Calculated properties

With DFT-LDA, we obtain for beryllium- and tin-codoped wurtzite GaN, with 4.17% and 4.17% of cation sites occupied, respectively (zero pressure, single Ga44Be2Sn2N48 SQS realization, uniform (no nucleation or domain walls) switching through the layered hexagonal structure) (remark: not checked against measurements) an activation barrier for ferroelectric switching of 463.0 meV per formula unit, an energy of the polarization-reversed state with respect to the starting state, for a fixed dopant arrangement of 0.0 meV per formula unit and a spontaneous polarization Ps (half the switched charge along c) of 136.5 μC cm⁻². With DFT-LDA, we obtain for Al/H co-substituted polar orthorhombic ZrO2, Al at 3.12% of the cation sublattice and H at 1.56% of the anion sublattice (no applied stress, one quasirandom Zr31AlO63H supercell, single-domain homogeneous reversal, Pbcm-mediated, O crossing from one side of the cation planes to the other) (remark: not checked against measurements) an activation barrier for ferroelectric switching of 125.3 meV per formula unit, an energy of the polarization-reversed state with respect to the starting state, for a fixed dopant arrangement of 17.4 meV per formula unit and a spontaneous polarization Ps (half the switched charge along c) of 68.6 μC cm⁻². Calculations on the polar Pca2₁ phase of ZrO2 with 6.25 cat.% La and 6.25 cat.% Ta (Zr28La2Ta2O64 SQS (one configuration), (001) film strained biaxially by 0%, collective polarization reversal, anions crossing the cation planes, Pbcm-mediated) with HSE06 on r2SCAN+rVV10 geometries (remark: not checked against measurements) yield an activation barrier for ferroelectric switching of 157.4 meV per formula unit. With r2SCAN+rVV10, we obtain for polar orthorhombic (Pca21) HfO2 with Y on 12.5% of the cation sites and compensating vacancies on 3.12% of the O sites, with the dopants filling adjacent cation planes in turn, normal to the polar phase's c axis (stress-free, Hf28Y4O62 cell, lowest unconstrained path found for polarization reversal in 32 formula units) (remark: not checked against measurements; a more distorted form of the stress-free polar phase is lower) an activation barrier for ferroelectric switching of 20.1 meV per formula unit. With HSE06 on r2SCAN+rVV10 geometries, we obtain for vacancy-compensated Zn-doped Pca2₁ Hf0.5Zr0.5O2, Zn on 3.12% of cation sites and vacancies on 1.56% of O sites ((001) layer, -2% biaxial strain, one quasi-random Zr16Hf15ZnO63 structure, lowest polarization-inversion path found with no constraint on the path, 32 formula units) (remark: not checked against measurements; the path passes a structure below both polar states) an activation barrier for ferroelectric switching of 31.9 meV per formula unit. With HSE06 on r2SCAN+rVV10 geometries, we obtain for wurtzite GaN with Cr on 16.7% of the cation sites (stress-free, one quasi-random Ga40Cr8N48 cell, lowest unconstrained path found for polarization reversal in 48 formula units) (remark: not checked against measurements) an activation barrier for ferroelectric switching of 106.1 meV per formula unit. Calculations on zinc- and silicon-codoped wurtzite GaN, with 8.33% and 8.33% of cation sites occupied, respectively (biaxially strained (0%) (0001) film, single Ga40Zn4Si4N48 SQS, coherent polarization reversal through the layered hexagonal phase) with HSE06 on r2SCAN+rVV10 geometries (remark: not checked against measurements) yield an activation barrier for ferroelectric switching of 558.5 meV per formula unit. Calculations on vacancy-compensated Eu-doped Pca2₁ ZrO2, Eu on 6.25% of cation sites and vacancies on 1.56% of O sites (stress-free, one SQS (Zr30Eu2O63), homogeneous switching, polar layers become spacers and spacers become polar) with HSE06 on r2SCAN+rVV10 geometries (remark: not checked against measurements) yield an activation barrier for ferroelectric switching of 20.4 meV per formula unit. With r2SCAN+rVV10, we obtain for Pca2₁ ZrO2 ((101) film, ε_biax = +2%, homogeneous ferroelectric switching with a tetragonal intermediate structure) (remark: not checked against measurements) an activation barrier for ferroelectric switching of 26.4 meV per formula unit, a spontaneous polarization Ps (half the switched charge along c) of 47.4 μC cm⁻² and a Ps (⊥ film plane) of 33.5 μC cm⁻². With HSE06 on r2SCAN+rVV10 geometries, we obtain for Gd/F co-substituted polar orthorhombic ZrO2, Gd at 12.5% of the cation sublattice and F at 6.25% of the anion sublattice (stress-free, one SQS (Zr28Gd4O60F4), homogeneous switching, polar layers become spacers and spacers become polar) (remark: not checked against measurements) an activation barrier for ferroelectric switching of 76.8 meV per formula unit. Calculations on Pca2₁ Hf0.5Zr0.5O2 (Hf16Zr16O64 SQS (one configuration), (101) film strained biaxially by 0%, collective polarization reversal, anions crossing the cation planes, Pbcm-mediated) with r2SCAN meta-GGA (remark: not checked against measurements) yield an activation barrier for ferroelectric switching of 167.3 meV per formula unit and a spontaneous polarization Ps (half the switched charge along c) of 68.5 μC cm⁻². Calculations on wurtzite GaN with Zn on 16.7% of the cation sites and Sn on 16.7% of the cation sites (stress-free, one quasi-random Ga32Zn8Sn8N48 cell, uniform polarization reversal through the layered hexagonal structure) with DFT-LDA (remark: not checked against measurements) yield an activation barrier for ferroelectric switching of 387.3 meV per formula unit, an energy of the polarization-reversed state with respect to the starting state, for a fixed dopant arrangement of -2.9 meV per formula unit and a spontaneous polarization Ps (half the switched charge along c) of 131.0 μC cm⁻².